First-principles data

- Nb [Im-3m], in tension along [100], other stresses relaxed: RPBE (remark: the same calculation in r2SCAN missed its lab check; in r2SCAN an instability sets in before the peak) ideal tensile strength (first maximum of the true stress) 16.4 GPa
- amorphous Si₃N₄ film surface with NH₂ and NH site densities of 4.3 and 4.3 nm⁻², respectively, reaction [CHO2]* + Hf(NMe2)4 → NMe2* + [CHO2]Hf(NMe2)3 (Hf(NMe2)4 = tetrakis(dimethylamido)hafnium) at a full inhibitor layer of HCOOH (bound by HCOOH + NH2* → CHO2* + NH3; 4.3 per nm²), less one molecule per cell,, 1.16 nm² slab cell, gas phase at 10 Pa: transition-state theory on r2SCAN+rVV10 (remark: not checked against measurements; an unconfirmed saddle; its edge-sharing tetrahedra may be unusually reactive; one patch of a glass that a learned potential made; the slab has a lower form; with estimated vibrations) log10 of the net turnover frequency in s⁻¹ at 150 °C, neglecting competing reactions -5.1, log10 of the net turnover frequency in s⁻¹ at 250 °C, neglecting competing reactions -5.2, log10 of the net turnover frequency in s⁻¹ at 350 °C, neglecting competing reactions -5.3
- gaseous SiHMe(OEt)2⁺, doublet, cation of: diethoxy(methyl)silane (DEMS): ωB97X-D3(BJ) zero-point vibrational energy 5.085 eV
- amorphous HfO₂ surface at a coverage of 6.7 OH per nm², surface Hf atom (bonded to 6 O, and to N of the adsorbate; 3.8 Å below the adsorbate-free surface's top heavy atom) beside intact adsorbed benzotriazole, areal coverage of 0.84 per square nanometer: r2SCAN ΔSCF on r2SCAN+rVV10 geometries (remark: its lab check passed, but had no case like this; one small patch, and a learned potential made the glass; less sure for a transition metal in a compound) ΔE_B(Hf 4f7/2) relative to the substrate line -0.25 eV, initial-state contribution to the Hf 4f7/2 core-level shift relative to the substrate peak -0.29 eV, relaxation contribution to the Hf 4f7/2 chemical shift with respect to the substrate peak 0.04 eV
- Dy₂O₃ [Ia3̄], P_Dy, at the 8a Wyckoff position with 6 O nearest neighbours, average distance 2.28 Å: DD-RSH-CAM minimum P–O interatomic distance in charge state +2 1.52 Å, P displacement from the ideal lattice site, charge state +2 0.70 Å, minimum P–O interatomic distance in charge state 0 1.63 Å, P displacement from the ideal lattice site, charge state 0 0.58 Å
- gas-phase reaction In(SH)3 → In(SH)2 + SH: ωB97M(2)//PBE0-D3(BJ) (remark: not checked against measurements) bond strength as the dissociation enthalpy at T = 298 K 304.5 kJ mol⁻¹
- melt-quenched amorphous InGaZnO₄ (quench rate 3 K/ps), O atom (bonded to 2 In and 1 Ga; 1.77 Å from the defect) at interstitial H (charge +1; as a hydroxyl; nearest metals In at 2.3 Å, Zn at 2.4 Å, Zn at 2.4 Å, Ga at 2.7 Å and In at 2.8 Å): r²SCAN (remark: such values missed their lab check; a learned potential made the glass; includes a lasting rearrangement of the glass) C_Q(¹⁷O) -4.69 MHz, asymmetry η_Q of the quadrupole coupling tensor 0.56
- Zr₂Si [I4/mcm], hop of a host Zr atom into an adjacent Zr vacancy, migration path of 3.17 Å, initial-to-final site vector (0.18, 0.18, -0.5) in crystal coordinates: PBEsol + a wind-force scattering model (remark: the same calculation in r2SCAN missed its lab check; not relaxed in its magnetic state; its sign is often wrong in transition metals) wind effective valence times resistivity, K, with the current parallel to the atomic jump (negative sign for a wind force along the electron flow) 481 μΩ-cm
- CH₃NCH(a) → CH₃N(a) + CH(a), Al₃Sc(111), Al/Sc termination: rev-vdW-DF2 (remark: not checked against measurements) ΔE_r (each adsorbed species calculated separately) -0.60 eV
- tetragonal (P42/nmc) ZrO2 with Ti on 6.25% of the cation sites, clamped to the polar phase's (001) plane at -3% biaxial strain, in its own lowest orientation, one quasi-random Zr30Ti2O64 cell: r2SCAN+rVV10 (remark: this method missed its lab check) mean strain-clamped static permittivity, electronic plus ionic 40.9, static ε_zz at fixed strain (z along both the film normal and the fourfold axis) 18.4, minimum principal value of the static relative permittivity tensor at fixed strain 18.3, second-largest principal static permittivity at constant strain 48.4, largest principal static dielectric constant at fixed strain 56.1
- P21/c Hf₀.₅Zr₀.₅O₂ with 6.25% of the cations replaced by Fe, charge-balanced by O vacancies at 1.56% site concentration, fully relaxed, single Hf₁₅Zr₁₅Fe₂O₆₃ SQS: r²SCAN (remark: not checked against measurements) relative energy with respect to the ferroelectric Pca2_1 phase -56.9 meV per formula unit
- the reaction MoOBr3* → MoBr3* + O* on Mo/N-terminated β-Mo2N(001): rev-vdW-DF2 (remark: a much lower path may exist; a reactant or product has no intact minimum) Mo-O bond length in the transition state (breaking bond) 2.80 Å, rigid-slab imaginary frequency at the first-order saddle point, given as a positive number 115 cm-1, net Bader charge of the adsorbate at the transition state -1.66 e, ΔE_ZPE‡ for the forward reaction -0.04 eV
- hydrogen interstitial (H_i) in a-In-Ga-Zn-O with In:Ga:Zn = 1:3:2, q = -1, hydroxyl, d(O–Ga) = 1.91 Å, d(O–Zn) = 2.38 Å, d(O–In) = 2.44 Å, d(H···O) = 1.63 Å to the next O: r²SCAN (remark: a learned potential made the glass; this method's wavenumbers just missed their lab check) harmonic O–H bond-stretching wavenumber 3194 cm-1, interatomic distance of the O–H bond 0.988 Å, QTAIM charge of H 0.61 e
- gaseous YCl2(SH)⁺, doublet, cation of: dichloro(sulfanyl)yttrium: ωB97X-D3(BJ) center-to-ligand d_min(Y–Cl) 2.357 Å, maximum centre-to-ligand Y–Cl distance 2.395 Å, Y-S internuclear distance 2.702 Å, angle Cl-Y-Cl 114 degrees, smallest Cl–Y–S valence angle 73 degrees, largest angle subtended at Y by Cl and S 103 degrees
- bare (100)-oriented germanium surface with asymmetric dimers in a primitive (2×2) pattern, C atom (in C9H24HfN3; bonded to 3 H and C; C-C 1.51 Å; one of 2 alike) of the adsorbed product of the step Hf(NEtMe)4 → Hf(NEtMe)3* + NEtMe*, areal coverage of 0.78 per square nanometer: HSE06 ΔSCF on r2SCAN+rVV10 geometries (remark: its lab check passed, but had no case like this; the product may have lower forms) C 1s core-level binding energy (CLBE, from the surface's pre-adsorption vacuum level, aligned to one measured peak) 289.56 eV
- Cl on O's site in amorphous In-Ga-Zn oxide (In:Ga:Zn = 2:1:2), at an O site originally bonded to Zn at 2.03 Å, Zn at 2.08 Å, In at 2.11 Å, In at 2.25 Å: HSE06 (remark: a learned potential made the glass; not checked against measurements; one site in one model; includes a lasting rearrangement of the glass) reaction energy E_r for occupying the vacant O site from ½Cl₂ (charge state going from 0 to +1, electron chemical potential at the CBM, negative if downhill) -2.85 eV, reaction energy E_r for occupying the vacant O site from ½Cl₂ (charge state going from +2 to +1, electron chemical potential at the CBM, negative if downhill) -2.20 eV
- isolated Pb atom on substrate-free 1T-ZrS₂ single layer with a cross-layer S vacancy pair on nearest-neighbour top and bottom sites, activated state for permeation through the membrane: r2SCAN+rVV10 perpendicular distance from the mid-plane of the sheet 0.00 Å, Bader effective charge of Pb, positive for electron loss -0.46 e, shortest Pb–Zr interatomic distance 2.72 Å, deformation energy, E_def, of the 2D sheet 1.62 eV
- gaseous SbCl2I, name: dichloroiodoantimony: binary-encounter-Bethe (BEB) theory on Hartree-Fock orbitals with an ωB97M-V threshold (remark: not checked against measurements) total electron impact ionisation cross-section at 70 eV 15.1 Å², total electron impact ionisation cross-section at 100 eV 14.1 Å², total electron impact ionisation cross-section at 200 eV 10.5 Å², total electron impact ionisation cross-section at 500 eV 5.82 Å², total electron impact ionisation cross-section at 1000 eV 3.45 Å²
- freestanding (0001)-oriented film of wurtzite GaN (P63mc, 10 cation layers thick), 2×2 surface unit cell (35 Å²) with 3 each of OH⁻ and H⁺ adsorbed on the positive and negative sides, respectively: r2SCAN+rVV10 (remark: not checked against measurements) average bond length d_avg in cation layer 7 counted from the face on the positive side of the polarization 1.948 Å, average bond length d_avg in cation layer 8 counted from the face on the positive side of the polarization 1.948 Å, average bond length d_avg in cation layer 9 counted from the face on the positive side of the polarization 1.949 Å, average bond length d_avg in cation layer 10 counted from the face on the positive side of the polarization 1.937 Å
- amorphous oxide with a metal composition of In:Ga:Zn = 1:1:2, O atom (bonded to 2 In and 2 Zn at 1.84 to 2.12 Å), melt-quench model no. 2, without defects: r²SCAN (remark: such values missed their lab check; a learned potential made the glass) C_Q(¹⁷O) 2.16 MHz, asymmetry η_Q of the quadrupole coupling tensor 0.86
- am-SiO₂ with a surface concentration of 4.1 Si-CH₃ moieties per nm², C atom (in C6H10; bonded to 2 C, and to C of the surface) of reacted 3-hexyne (turned into C7H13 (with CH3 from the slab, on Si)), areal coverage of 0.69 per square nanometer: HSE06 ΔSCF on r2SCAN+rVV10 geometries (remark: not checked against measurements; one small patch, and a learned potential made the glass; other products may be lower) core-level C 1s binding-energy shift (relative to C bonded to 2 C in gaseous hexyne) -0.32 eV
- complex of MoBr₃ with CH₃Br produced in the gas-phase abstraction reaction between MoBr₄ and CH₃, on the quartet potential energy surface: ωB97X-D3(BJ) S − ΣS(free reactants) at 298 K, 1 bar -121.8 J/(mol K), net Hirshfeld charge on the first reactant moiety -0.14 e, N_α − N_β on the first reactant fragment 2.98
- the aqueous cleavage of the Si-Ge bond of SiH(GeH3)F-GeH3 (a cluster model of SiGe) by HF, 3 further explicit waters, etchant at 1 mol/L, associative path: ωB97M-V/C-PCM//B3LYP-D4 (remark: this method missed its lab check; ωB97M-V's barriers for Ge and SiGe are far above those from measured etch rates) Δ‡G at 25 °C (greatest increase from the reactants or any preceding local minimum) 100.6 kJ mol⁻¹, log10 of the per-bond transition state theory rate in s⁻¹ at 25 °C in 1 M etchant -4.8
- (101̄4) MgCl₂ surface, reaction Mg(CF3COO)2* → Mg vacancy + Mg(CF3COO)2(g) at a top Mg atom (originally bonded to 5 Cl), periodic surface cell, 1.56 nm² in area: ωB97M-V//r2SCAN+rVV10 (remark: not checked against measurements) etch product desorption energy 3.27 eV
- non-crystalline SiBCN with 8 atom % H (represented by Si₂₈B₂₄N₅₄C₈H₁₀), reaction B-C + H2O → B-OH + H-C of one molecule with one B-C bond, 3-bond average, typical sites: PBE0-D3(BJ) on r2SCAN+rVV10 geometries (remark: barely checked against measurements; the glass is a bond-switching model; this glass's gap and easiest reactions may be those of defects; probably about 0.2 eV too low, to judge by coupled cluster on molecules; many such bonds gave no path; at some sites a higher saddle may lie on the way) reaction barrier measured from the free molecule and the empty glass 1.17 eV, activation energy relative to the molecule's lowest-energy state next to the bond 1.75 eV
- Al₃Ti [I4/mmm], boron hopping between interstitial positions: r²SCAN (remark: not checked against measurements) migration barrier for 3D diffusion without ZPE correction 2.02 eV, ZPE-corrected migration barrier for 3D diffusion 2.00 eV
- gas-phase dissociation Sn(O2CH)2⁺ → Sn(O2CH) + O2CH⁺ (rearranged): ωB97M-V//ωB97X-D3(BJ) (remark: not checked against measurements) ΔE of dissociation at 0 K 2.46 eV
- gaseous LaCl, name: lanthanum monochloride: ωB97M-V without VV10//ωB97X-D3(BJ) (remark: not checked against measurements; a ground state's spin is unsure; spin-contaminated) static electronic polarizability (α_xx + α_yy + α_zz)/3 26.9 Å3
- the reaction Ta(N(CH3)2)3(NH2)* → Ta(HN(CH3)2)(N(CH3)2)2(NH)* on N-terminated ε-TaN(10-11): r2SCAN+rVV10//rev-vdW-DF2 (remark: this method puts whole depositions too far uphill) ΔE_r (each adsorbed species calculated separately) -0.17 eV
- amorphous oxide with a metal composition of In:Ga:Zn = 2:2:1, O atom (bonded to 3 In at 2.04 to 2.14 Å), melt-quench model no. 8, without defects: r2SCAN with semicore states (remark: such values missed their lab check; a learned potential made the glass) C_Q(¹⁷O) 5.03 MHz
- gas-phase reaction SbI3 + NH3 → SbI2(NH2) + HI: ωB97M-V//PBE0-D3(BJ) (remark: not checked against measurements) 298 K reaction enthalpy 84.9 kJ mol⁻¹, free energy change ΔG for the reaction at 298 K, 1 bar 80 kJ mol⁻¹, free energy change ΔG for the reaction at 500 K, 1 bar 74 kJ mol⁻¹, free energy change ΔG for the reaction at 700 K, 1 bar 68 kJ mol⁻¹
- near-interface Ga dangling bond with three N back-bonds at Al₂O₃/Al₀.₂₅Ga₀.₇₅N(0001), 0.9 Å into the Al0.25Ga0.75N from interface 1, the Ga face, (0001), of Al0.25Ga0.75N against Al2O3, total charge 0, reaction: Ga• + HCl → Ga-Cl + H: HSE06 (remark: one path at one site in one model; not checked against measurements) initial-state energy relative to the isolated neutral dangling bond and gas-phase HCl 2.31 eV, E_TS relative to neutral DB + HCl(g) 2.36 eV, FS energy referenced to the separated reactants, neutral dangling bond and gas-phase HCl 1.84 eV, reaction energy ΔE_r with non-interacting reactants and non-interacting products 1.64 eV